Simulation summary

compound & space group & system & functional & remark & result \\
\hline
the gas-phase reaction HfCp2(OMe)2 → HfCp2(OMe) + OMe & - & - & ωB97M-V//PBE0-D3(BJ) & not checked against measurements & bond dissociation enthalpy, ΔH_298 414.2 kJ mol⁻¹; ΔG (298 K, 1 bar) 362 kJ mol⁻¹; ΔG (500 K, 1 bar) 326 kJ mol⁻¹; ΔG (700 K, 1 bar) 290 kJ mol⁻¹ \\
In-Ga-Zn oxide (amorphous, 2:2:1 metal atomic ratio) & - & O atom (bonded to 3 Ga at 1.85 to 2.02 Å), defect-free, melt-quenched sample 5 & LAK on r2SCAN geometries & such values missed their lab check; a learned potential made the glass & nuclear quadrupole coupling constant C_Q of ¹⁷O 3.89 MHz \\
bare W(110) & - & reaction Et2S → C2H5S* + C2H5* (Et2S = diethyl sulfide), 1.13 nm² cell & RPBE//r2SCAN+rVV10 & r2SCAN+rVV10 missed its lab check on barriers & activation barrier relative to the adsorbed state 0.98 eV; energy of the transition state with respect to the separated reactants -0.03 eV \\
cyclo[CCHCHCHCH]* → CHCHCHCHC* on Co(0001) & - & - & rev-vdW-DF2 & this method missed its lab check & activation energy from the adsorbed reactant 0.38 eV \\
gaseous Ni(CO)2(thf) & - & name: dicarbonyl(tetrahydrofuran)nickel & ωB97M-V without VV10//ωB97X-D3(BJ) & not checked against measurements & electronic contribution to the mean static polarizability 16.3 Å3 \\
vapor-phase Ir(CO)(NH$_3$) splitting into neutral Ir(NH$_3$) and CO fragments & - & - & ωB97M-V//ωB97X-D3(BJ) & not checked against measurements & bond dissociation energy (BDE) at 0 K 3.25 eV \\
interstitial Rh in amorphous Si$_3$N$_4$ & - & charge state +3, E$_F$ at midgap, averaged over the lowest-energy site of each cell & DD-PBE0 on r2SCAN geometries & not checked against measurements; a learned potential made the glass; charge or spin leaves the guest in some cells; an electronic state is unsure; the guest binds to a flaw of the glass in some cells & solution energy with a gas-phase Rh atom as reference 0.21 eV \\
the gas-phase dissociative ionization e⁻ + InHFCl → InHF⁺ + Cl + 2 e⁻ & - & - & r2SCAN-D4//ωB97X-D3(BJ) & not checked against measurements & thermochemical threshold E$_{th}$(0 K) 11.64 eV \\
Si(111) with each surface Si atom capped by one hydrogen atom & - & reaction Si-H* + BCl3 → Si-BCl2* + HCl (ligand exchange on a hydrogen-ended surface), 1.15 nm² supercell & RPBE//r2SCAN+rVV10 & not checked against measurements & ΔE$_{ads}$ of the pre-reaction complex (negative when bound) 0.11 eV; net energy change from isolated reactants to isolated products 0.94 eV; ΔE (separated reactants → adsorbed products, before desorption) 1.01 eV; desorption energy of the gas-phase product -0.07 eV \\
baddeleyite-type HfO$_2$ & - & aluminum–nitrogen defect pair (Al$_{Hf}$–N$_{O}$), charge +1, spin 1/2, on the O site with 3 Hf at a mean 2.08 Å, about C1 symmetry, nucleus: O with 3 Hf at 2.05 to 2.13 Å, 2.64 Å from the atom with the most spin & r2SCAN on HSE06 geometries & this charge is never the stable one & spin density integrated over the atom's Voronoi cell 0.021 electrons \\
Ru adatom on bare GaN(10$\bar{1}$0) & - & unreacted with the surface & DFT-PBEsol & the same calculation in r2SCAN+rVV10 missed its lab check & energy released on adsorbing a free atom from vacuum (positive if exothermic) 3.66 eV \\
Li + Br system (two neutral atoms in free space) & - & classical trajectories on the repulsive branch of the lowest potential curve found, at the stated c.m. energy & scalar-relativistic MP2 & not checked against measurements; less sure, as one determinant describes the pair poorly & transport cross-section σ$_{tr}$ at E = 3000 eV 0.138 Å² \\
(221) twin interface in MnP-type NiSi & - & - & DFT-r2SCAN & not checked against measurements; a lower structure may exist & grain boundary energy 1.107 J m-2; area-normalised excess volume 0.17 Å \\
alpha-quartz SiO2 & P3221 & C on Si's site next to C on Si's site, charge +1, spin 1/2, about C1 symmetry, nucleus: O with 1 Si at 1.66 Å, with the most spin & r2SCAN on HSE06 geometries & in a test radical the isotropic part was over 25% off the all-electron value & a$_{iso}$(¹⁷O) -92.6 MHz; anisotropic ¹⁷O hyperfine coupling constant b (A∥ = a + 2b) -134 MHz \\
In-Ga-Zn oxide (amorphous, 2:1:1 metal atomic ratio) & - & O atom (bonded to 2 In and 1 Ga; 3.99 Å from the defect) at an O vacancy (charge +2; the missing O was bonded to 4 In; nearest metals In at 2.1 Å, In at 2.2 Å, In at 2.6 Å, In at 2.9 Å and In at 3.5 Å) & LAK on r2SCAN geometries & such values missed their lab check; a learned potential made the glass & nuclear quadrupole coupling constant C_Q of ¹⁷O 3.14 MHz \\
amorphous indium gallium zinc oxide (In:Ga:Zn = 10:1:1 in atomic ratio) with interstitial oxygen & - & site relaxing to an O–O peroxide dimer in the 0 charge state, with neighbors Ga at 1.87 Å and In at 2.24 Å on one end, two In at 2.21 and 2.30 Å on the other & DFT-HSE06 & a learned potential made the glass; not checked against measurements, and a related check on crystals missed; the RPA puts such levels lower in energy; one site in one model & (0/-2) level's depth below the conduction band minimum 0.30 eV \\
gas-phase reaction Zr(N(CH3)2)3Cp → Zr(CH3NCH2)(N(CH3)2)Cp + HN(CH3)2 & - & - & RPBE//PBE0-D3(BJ) & the same calculation in ωB97M-V missed its lab check on main-group barriers; the saddle lies below the separated products & transition-state enthalpy relative to reactants at 298 K, one step 114.8 kJ mol⁻¹ \\
amorphous InGaZnO$_4$ generated with a cooling rate of 3 K/ps & - & H atom (neighbours In at 1.79 Å (which has 3 O), Ga at 1.95 Å (4 O); nearest O at 2.27 and 2.58 Å) at an O vacancy holding one H (charge -1; as H on metal; the missing O was bonded to 3 In; nearest metals In at 1.9 Å, In at 1.9 Å, In at 2.0 Å, Zn at 2.9 Å and Ga at 3.5 Å) & HSE06 on r2SCAN geometries & such values missed their lab check, which had only other elements; a learned potential made the glass; metals trap two of the electrons, and in HSE06 such forms are almost never as stable as charge +1; includes a lasting rearrangement of the glass & C_Q(²H) 0.052 MHz; EFG asymmetry parameter η 0.36 \\
Fe + Mo system (two neutral atoms in free space) & - & lowest-lying state found, classical elastic scattering, repulsive part of the interaction, Fe initially at rest, vs. Mo lab kinetic energy & scalar-relativistic r2SCAN & not checked against measurements & nuclear stopping power per unit atomic number density at 272 eV 447 eV Å²; nuclear stopping power per unit atomic number density at 815 eV 880 eV Å²; nuclear stopping power per unit atomic number density at 2718 eV 1710 eV Å²; nuclear stopping power per unit atomic number density at 8154 eV 2710 eV Å² \\
hydroxylated monoclinic ZrO$_2$ ($\bar{1}$11) surface with a bridging OH density of 4.5 nm⁻² & - & inhibitor layer of pyridine (bound by pyridine → pyridine*), 1.33 nm² supercell & ωB97M-V//r2SCAN+rVV10 & r2SCAN+rVV10 missed its lab check on layers' densities and losses; this layer may not form & reaction energy per additional molecule on increasing the coverage from 0 to 0.8 nm⁻² -1.26 eV; reaction energy per additional molecule on increasing the coverage from 0.8 to 1.5 nm⁻² -1.28 eV; reaction energy per additional molecule on increasing the coverage from 1.5 to 2.3 nm⁻² -1.32 eV; reaction energy per additional molecule on increasing the coverage from 2.3 to 3 nm⁻² -1.29 eV; reaction energy per additional molecule on increasing the coverage from 3 to 3.8 nm⁻² -1.18 eV; reaction energy per additional molecule on increasing the coverage from 3.8 to 4.5 nm⁻² -0.76 eV \\
amorphous In-Ga-Zn oxide (In:Ga:Zn = 3:1:2) & - & In atom (bonded to 5 O; to 6 O without the defect; 2.10 Å from the defect) at an O vacancy holding one H (charge -1; as H on metal; the missing O was bonded to 3 In and 1 Zn; nearest metals In at 1.7 Å, In at 2.1 Å, In at 2.5 Å, In at 2.7 Å and Zn at 3.7 Å) & HSE06 on r2SCAN geometries & such values missed their lab check, which had only other elements; a learned potential made the glass; it may ionize in a larger cell; metals trap two of the electrons, and in HSE06 such forms are almost never as stable as charge +1; the sign means little, as η is near 1 & C_Q(¹¹⁵In) 214 MHz \\
dissociation of adsorbed SiBrI$_2$ into SiI$_2$* and Br* on Si-terminated NbSi$_2$(10$\bar{1}$2) & - & - & harmonic transition-state theory on r2SCAN+rVV10//rev-vdW-DF2 & the same calculation in rev-vdW-DF2 missed its lab check on barriers; the surface itself rearranges & common logarithm of the rate constant of the back reaction in s⁻¹ per site, at 300 °C and unit coverages 3.2 \\
clean Ru(0001) & - & C atom (in C3H7Cl2Si; bonded to 3 H and C) of reacted Si(nPr)Cl3 (split into C3H7Cl2Si (on Ru) and Cl (on Ru)), coverage = 0.99/nm2 & PBEsol ΔSCF on r2SCAN+rVV10 geometries & its lab check passed, but had no case like this; other products may be lower; the hole is probably overscreened in this small cell; a charge-transfer final state, so the main line may lie higher & C 1s core-level binding energy relative to E$_F$ (calibrated against one experimental peak) 284.83 eV \\
gaseous CBrI2 & - & name: bromodiiodomethyl radical & r2SCAN-D4//ωB97X-D3(BJ) & not checked against measurements & vertical ionization energy 7.58 eV; vertical electron affinity (VEA) 1.01 eV; EA_ad 2.37 eV; anion vertical detachment energy 3.05 eV \\